DFT results

We ran HSE06 ΔSCF on r2SCAN geometries on Ti on Hf's site next to interstitial O in monoclinic HfO2 (P21/c) (charge -2, on the O site with 3 Hf at 2.04 to 2.14 Å, atom: Ti with 7 O at 1.88 to 2.41 Å, part of the defect) (remark: such values missed their lab check, which had only other elements) and found that its core-level Ti 2p binding-energy shift (relative to Ti on Hf's site at charge 0) is -0.48 eV.

When an Al atom (bonded to 5 O at 1.86 to 1.96 Å; 4.5 Å into the amorphous Al2O3 from the interface) in a stack of Al2O3 on In-terminated InP(001) is calculated with PBEsol ΔSCF on HSE06 geometries (remark: atoms' shifts narrowly missed their lab check; one small model of the interface; the frozen core made Al's shifts 12% off in test molecules), the core-level Al 2p binding-energy shift (relative to the mean line inside the amorphous Al2O3) is 0.35 eV, the initial-state part of the Al 2p shift (relative to the mean line inside the amorphous Al2O3) is 0.36 eV and the final-state (screening) part of the Al 2p shift (relative to the mean line inside the amorphous Al2O3) is -0.01 eV.

We ran HSE06 on r2SCAN geometries on a Zn atom (bonded to 5 O; to 4 O without the defect; 2.43 Å from the defect) at interstitial H (charge -1; as a hydroxyl; nearest metals Zn at 2.4 Å, Zn at 2.4 Å, Zn at 2.6 Å, In at 2.9 Å and In at 3.0 Å) in a-InGaZnO (In:Ga:Zn = 2:1:2) (remark: such values missed their lab check; a learned potential made the glass; it may ionize in a larger cell; metals trap two of the electrons, and in HSE06 such forms are almost never as stable as charge +1; includes a lasting rearrangement of the glass; the sign means little, as η is near 1) and found that its quadrupole coupling C_Q of ⁶⁷Zn is 18.0 MHz.

When the oxygen vacancy with added hydrogen and fluorine near the interface between amorphous SiO2 and amorphous InGaZnO4 (model 2) (z = 0.5 Å into amorphous InGaZnO4, with z = 0 at interface 2) is calculated with HISS (remark: one site in one model; shallow levels aren't counted), the stable charge across the gap of amorphous InGaZnO4 is 2 e.

We ran transition-state theory on rev-vdW-DF2//r2SCAN+rVV10 on the reaction HfCpCl3 → Hf(C5H5)Cl2* + Cl* (HfCpCl3 = trichloro(cyclopentadienyl)hafnium) at a full inhibitor layer of acetylacetone (enol) (bound by Hacac → C5H7O2* + ½ H2; 2.5 per nm²), less one molecule per cell, on bare Ru(0001) (1.57 nm² cell, gas at 10 Pa) (remark: not checked against measurements; an unconfirmed saddle; the inhibitors move aside, over an unknown barrier; the product can fall back, so it assumes a further step that takes 1 s; with estimated vibrations) and found that its log10 of the net rate per site in s⁻¹, ignoring competing reactions (150 °C) is 3.9, its log10 of the net rate per site in s⁻¹, ignoring competing reactions (250 °C) is 0.6 and its log10 of the net rate per site in s⁻¹, ignoring competing reactions (350 °C) is -1.8.

When polar orthorhombic (Pca21) Hf0.5Zr0.5O2 with Sc on 12.5% of the cation sites and Nb on 12.5% of the cation sites (at zero stress, single quasirandom Hf12Zr12Sc4Nb4O64 supercell without domain walls, tensor axes: 1 long axis, 3 along P (P = 0 in fluorite)) is calculated with HSE (remark: not checked against measurements), the elastic constant C11 is 306 GPa, the elastic constant C22 is 391 GPa, the elastic constant C33 is 387 GPa, the elastic constant C23 is 121 GPa, the elastic constant C13 is 77 GPa and the elastic constant C12 is 111 GPa.

When an O atom (bonded to 2 Ga and 1 Zn; 3.21 Å from the defect) at an O vacancy holding one H (charge -1; as H on metal; the missing O was bonded to 2 Ga and 1 Zn; nearest metals Ga at 1.7 Å, Zn at 1.8 Å, Ga at 2.5 Å, Zn at 3.1 Å and Zn at 3.3 Å) in amorphous Ga-Zn oxide (Ga:Zn = 1:5) is calculated with HSE06 on r2SCAN geometries (remark: such values missed their lab check; a learned potential made the glass; metals trap two of the electrons, and in HSE06 such forms are almost never as stable as charge +1), the quadrupole coupling C_Q of ¹⁷O is 5.64 MHz.

We ran r2SCAN+rVV10 on a pseudomorphic Os film on W(100) (1 ML film) (remark: the slab's magnetism may be an artefact) and found that its work function is 4.64 eV, its shortest distance from the first layer to substrate W is 2.56 Å, its Bader charge per atom of the first layer is -0.78 e, its magnitude of the top layer's Hirshfeld spin moment per atom is 0.02 μB and its top layer's d-band centre relative to the Fermi level is -1.66 eV.